Calculated properties

Formula  Symmetry  Case  Method  Remark  Result  measured
Mg₂CdHgZn₂Te₆  No. 3  -  HSE06 hybrid DFT  -  average volume per atom 29.1 Å³ per atom  -
KIrTe₂  No. 164  -  optB88-vdW  -  average volume per atom 28.8 Å³ per atom  -
OsIr₇  No. 225  -  r2SCAN meta-GGA  -  lowest optical phonon frequency at Γ (imaginary shown as negative) 106.2 cm-1  -
ordered In₀.₂₅Ga₀.₇₅Sb  No. 8  -  r2SCAN meta-GGA  doubtful: the gap is so narrow that the bands may be crossed or inverted  calculated lowest direct bandgap 0.077 eV  In0.25Ga0.75Sb (alloy, F-43m): band gap = 0.5 eV (polycrystal, 300 K, electrical and optical)
NbVO₅  No. 40  -  DFT (PBEsol)  -  average ε∞ 3.658; long-wavelength refractive index n∞ averaged over polarisation directions 1.913  -
Pb₃CdS₄  No. 47  -  r2SCAN meta-GGA  -  ΔEf -0.68 eV atom⁻¹  -
LaCoAl₅  No. 123  1.5 GPa  MACE-MPA-0 (machine-learned potential)  without LO-TO splitting  ω_max(Γ) 373 cm-1  -
Sn₅SSe₃Te  No. 107  fixed Pb₅SSe₃Te cell  vdW-DF-cx  -  calculated lowest direct bandgap 0.233 eV  -
Pd2InAl  P4/mmm  -  N12  doubtful  ⟨vF⟩ 8.114 10⁵ m/s  -
ordered Sn₀.₂Si₀.₂Ge₀.₆  No. 12  -  DFT-LDA  -  near-Fermi-level density of states (DOS, window half-width ≈ 0.4 eV) 0.067 states/eV per atom  -
ordered In₀.₂₅Ga₀.₇₅N  No. 160  +2.25% shear deformation between [1-100] and [11-20]  HSE06 hybrid DFT  without LO-TO splitting  ω_max(Γ) 739 cm-1  -
YRhPdIn  No. 216  -  PET-OMat-S (machine-learned potential)  without LO-TO splitting  ω_max(Γ) 172 cm-1  -
BaPt₂Al₂  No. 139  fixed BaPt₂Zn₂ cell  HSE06 hybrid DFT  -  near-Fermi-level density of states (DOS, window half-width ≈ 0.2 eV) 0.458 states/eV per atom  -
Ba2O5I  C2  -  r2SCAN meta-GGA  doubtful: two programs disagree under PBEsol  average distance from each atom to its closest neighbor 2.085 angstrom; length of lattice vector a 11.16 angstrom; lattice constant c 6.996 angstrom  -
HfZn  No. 129  -  HSE06 hybrid DFT  -  ΔEf -0.14 eV atom⁻¹  -
Lu  No. 194  +3% equibiaxial strain in (11-20)  PET-OMat-S (machine-learned potential)  -  lowest optical phonon frequency at Γ (imaginary shown as negative) 64.65 cm-1  -
Cs₂AgBr  No. 160  -  DFT (PBEsol)  -  C13 6.96 GPa; C33 17.06 GPa; C44 6.42 GPa; Voigt-Reuss-Hill Poisson ratio ν_VRH 0.324; speed of sound (longitudinal, polycrystalline) 1.893 km s⁻¹; isotropic aggregate VS 0.967 km s⁻¹  -
ZrTi2Se6  P-3m1  -  DFT-LDA  -  near-Fermi-level density of states (DOS, window half-width ≈ 0.2 eV) 0.288 states/eV per atom  -
Fe₂Si  No. 164  -  SCAN+rVV10  doubtful  magnetic moment 0.67 μ_B/atom  -
Ga₃AlP₃Sb  No. 38  fixed Ga₃AlAs₃Sb cell  r2SCAN meta-GGA  without LO-TO splitting  ω_max(Γ) 348 cm-1  -
Ge5C  P21  -  PET-OMat-S (machine-learned potential)  -  ΔEf 0.51 eV atom⁻¹  -
B₇P₃As₂Sb₂  No. 160  -  r2SCAN meta-GGA  without LO-TO splitting  ω_max(Γ) 796 cm-1  -
NaCaP  F-43m  -  r2SCAN meta-GGA  -  mass density 2.020 g cm⁻³; average distance from each atom to its closest neighbor 2.928 angstrom; length of lattice vector a 6.762 angstrom; average nearest-neighbor distance at the 8-coordinate P site 2.928 angstrom  -
Y₃GaSe₂  No. 71  -2% equibiaxial strain in (001)  revTPSS  -  calculated bandgap energy 0.00 eV  -